DFT results

| Compound | Case | Theory | Remark | Water coverage [H2O per nm²] |
|---|---|---|---|---|
| the (010) surface of non-polar orthorhombic (Pbcn) ZrO2 | with water at a chemical potential of -1.5 eV from a free molecule's energy at 0 K, lowest termination found | r2SCAN+rVV10 | not checked against measurements; the Pbcn crystal isn't quite a minimum | 3.8 |
| (0001) surface of wurtzite (P63mc) GaN | with water at a chemical potential of -1.0 eV from a free molecule's energy at 0 K, lowest termination found, mean of both sides, with OH⁻ added on the polarization's positive face and H⁺ added on its negative one | r2SCAN+rVV10 | not checked against measurements | 4.3 |